DFT results

Calculations on YW3B4 (Pmm2) with r²SCAN yield a real permittivity ε′ at 633 nm of 9.3 and an imaginary part of the dielectric function at 633 nm of 29.
Calculations on Y2AuZn3Ga4 (P-4m2) with r²SCAN yield a real permittivity ε′ at 633 nm of -3.1 and an imaginary part of the dielectric function at 633 nm of 23.
With r²SCAN, we obtain for YRu2P2 (I4/mmm) a real permittivity ε′ at 633 nm of 5.4 and an imaginary part of the dielectric function at 633 nm of 14.
With r²SCAN, we obtain for Y2Ru5ZnB2 (P4/mbm) a real permittivity ε′ at 633 nm of -5.3 and an imaginary part of the dielectric function at 633 nm of 17.
Calculations on GaNbFe2 (P4/mmm) with r²SCAN yield a real permittivity ε′ at 633 nm of 5.8 and an imaginary part of the dielectric function at 633 nm of 31.
Calculations on Ir4HfScSi2 (Amm2) with r²SCAN yield a real permittivity ε′ at 633 nm of 7.6 and an imaginary part of the dielectric function at 633 nm of 15.
With r²SCAN, we obtain for InHfRu2 (Fm-3m) a real permittivity ε′ at 633 nm of 8.3 and an imaginary part of the dielectric function at 633 nm of 25.
With r²SCAN, we obtain for InAuBa2 (P4/mmm) a real permittivity ε′ at 633 nm of -4.7 and an imaginary part of the dielectric function at 633 nm of 6.0.